* RuIrCo (Imm2, No. 44): DFT (PBE) volume 13.0 Å³/atom